First-principles data

r2SCAN molecular dynamics predicts that the recoil ejection of Re from the surface of clean (0001)-oriented rhenium surface (outward impulse perpendicular to the surface on the uppermost Re atom with 9 Re–Re bonds to the slab, recoil energy 11.34 eV, 0 K cell of area 0.79 nm², single simulation) has a force pulling the Re atom back toward the surface at 15.95 fs of 3.76 eV/Å, a force pulling the Re atom back toward the surface at 33.37 fs of 3.51 eV/Å, a force pulling the Re atom back toward the surface at 49.44 fs of 3.83 eV/Å, a force pulling the Re atom back toward the surface at 71.63 fs of 3.26 eV/Å, a force pulling the Re atom back toward the surface at 98.39 fs of 2.63 eV/Å and a force pulling the Re atom back toward the surface at 125.72 fs of 2.02 eV/Å. optB88-vdW//rev-vdW-DF2 gives direct dissociation of CN* to adsorbed C and adsorbed N over Ru(0001) (remark: the same calculation in rev-vdW-DF2 missed its lab check; the barrier may be too low, as DFT didn't follow the whole path) an E_TS − E_IS, with the adsorbed reactant as initial state of 1.42 eV. LDA on r2SCAN+rVV10 geometries gives paired La_Hf and V_O at the 180° DW on (100) in o-HfO₂ (Pca2_1) (with the tetragonal pattern reversed and the polar layers in register, charge +1, defect at (0, 0, 0) and (0.25, -0.25, 0.25) of the non-polar parent's cell, 3-fold O site, one defect per 51 Å² of wall, wall moving with oxygen crossing the cation plane) (remark: not checked against measurements) an intrinsic domain-wall motion barrier (no defect) for the same wall area of 0.124 eV. r2SCAN ΔSCF on r2SCAN+rVV10 geometries predicts that an O atom (in CH4AlO; bonded to H and Al; accepting an H bond from O) of the adsorbed product of the step O-AlMe2* + H2O → O-AlMe(OH)* + CH4 (earlier: AlMe3 monomer binds at O-H and loses Me as CH4) on non-crystalline InGaZnO₄ carrying 6.9 OH per nm² of surface (adsorbed at an areal density of 0.86/nm²) (remark: not checked against measurements; one small patch, and a learned potential made the glass; the surface is metastable, as it has a lower form; the product may have lower forms) has an O 1s CLS relative to O coordinated to 2 H in an isolated H₂O molecule of -4.26 eV, an initial-state O 1s chemical shift referenced to O bonded to 2 H atoms in the free H₂O molecule of -1.58 eV and a final-state contribution to the O 1s core-level shift relative to O bonded to 2 H in gas-phase H₂O of -2.68 eV. ωB97M-V//ωB97X-D3(BJ) gives the fragmentation of gaseous WOBr₂⁺ to WBr₂⁺ and a neutral O atom (remark: not checked against measurements) a dissociation energy at 0 K of 6.89 eV. r2SCAN+rVV10 gives (Zn, Nb)-codoped GaN in the rocksalt structure (33.3% and 16.7% of cation sites, respectively) (fully relaxed, single Ga₂₄Zn₁₆Nb₈N₄₈ SQS) a mean net Bader charge of Ga of 1.73 e, a mean net Bader charge of Nb of 2.45 e, a mean net Bader charge of Zn of 1.19 e and a mean net Bader charge of N of -1.67 e. B2GP-PLYP-D3(BJ)//ωB97X-D3(BJ) predicts that the gas-phase dissociation SiHEt2 → SiEt2 + H (remark: not checked against measurements) has a bond dissociation energy at 0 K of 2.80 eV. LAK on r2SCAN geometries predicts that an In atom (neighbours O at 2.08, 2.11 and 2.14 Å; nearest metal In at 3.39 Å; 2.0 Å from the defect) with the most spin in its sphere at an O vacancy (charge +1; the missing O was bonded to 3 In; nearest metals In at 2.0 Å, In at 2.1 Å, In at 2.9 Å, In at 3.2 Å and In at 3.7 Å) in amorphous indium zinc oxide with an atomic In:Zn ratio of 2:1 (remark: not checked against measurements; a learned potential made the glass; it may ionize in a larger cell; the isotropic part lacks core polarization; this form is never the stable one in HSE06) has an A_iso(¹¹⁵In) of 4058 MHz, a ¹¹⁵In hyperfine coupling tensor principal component (smallest in magnitude) of 3986 MHz, a principal hyperfine parameter A_ii of ¹¹⁵In (second largest in magnitude) of 3992 MHz and a principal ¹¹⁵In hyperfine coupling constant of greatest magnitude of 4197 MHz. hybrid DFT (HSE06) gives the boron self-interstitial in boron nitride (F4̄3m) (charge +2, spin 1/2, about C3v symmetry, nucleus: B with 4 N at 1.55 to 1.59 Å, 2.48 Å from the atom with the most spin) (remark: this charge is never the stable one; in a test radical the isotropic part was over 25% off the all-electron value) an a_iso(¹¹B) of 15.9 MHz and a b(¹¹B) (A∥ = a + 2b) of 1.31 MHz. B2GP-PLYP-D3(BJ)//ωB97X-D3(BJ) predicts that the gas-phase dissociative ionization e⁻ + PhCN → Ph + CN⁺ + 2 e⁻ (parent molecule: benzonitrile) (remark: this method's mean absolute error is over its lab check's limit) has a 0 K thermochemical threshold energy of 19.98 eV. r2SCAN+rVV10 predicts that the reaction [C2H3O2]* + Hf(NEtMe)4 → NEtMe* + [C2H3O2]Hf(NEtMe)3* (Hf(NEtMe)4 = tetrakis(ethylmethylamido)hafnium) at a full inhibitor layer of acetic acid (bound by AcOH → C2H3O2* + ½ H2; 6.7 per nm²), less one molecule per cell, on Cu (111), bare (1.48 nm² supercell) (remark: an unconfirmed saddle) has a reacting Hf···O separation at the transition state of 2.18 angstrom, a reacting Hf···N separation at the transition state of 2.31 angstrom and a reacting N···Cu separation at the transition state of 2.34 angstrom. B2GP-PLYP-D3(BJ)//ωB97X-D3(BJ) predicts that the gas-phase dissociative ionization e⁻ + Ti(vinyl)Cl3 → Ti(vinyl)Cl2⁺ + Cl + 2 e⁻ (remark: not checked against measurements) has a 0 K thermochemical threshold energy of 11.87 eV. ωB97X-D3(BJ) predicts that gaseous Zr(NH2)⁺ (triplet, cation of: amidozirconium) has a Zr–N distance of 1.945 angstrom. rev-vdW-DF2 predicts that the band of the symmetric P-H stretch of PH2 bonded to Si (one mode per cell) at the reacting site after the step PH3(g) → PH2* + H* (at an adatom and the nearest rest atom (bare Si and bare Si)) on clean Si(111)-2×2 with adatoms (cell area 1.5 nm²) (remark: the product may have lower forms) has a harmonic vibrational frequency of 2258 cm-1. r2SCAN+rVV10 gives H₂O/AlN(101̄0) with Al–F capping on every top Al and N–H capping on every top N (associative (non-dissociative) adsorption at 1.08 nm⁻²) a net Bader charge of the adsorbate of 0.03 e and an adsorbate-induced shift of the vacuum level of -0.75 eV. r2SCAN+rVV10 gives the reaction OH* + EtOH → OEt* + H2O (EtOH = ethanol) on methylated amorphous SiO2 (a model of SiOCH), with 2.8 Si-CH3 and 1.4 OH per nm² (1.45 nm² cell) (remark: one patch of a glass that a learned potential made; the slab may have a lower form) a partial charge of the reacting Si atom at the transition state from Bader analysis of 3.35 e and a partial charge of the reacting H atom at the transition state from Bader analysis of 0.64 e.